First-principles data

Crystal, Space group, Theory, Remark, ScWN3–InWN3 mixing energy (P21/m endmembers as reference) [meV atom⁻¹]
ScInW2N6, Pm, HSEsol, doubtful: it includes the strain energy of another functional's geometry, 17.49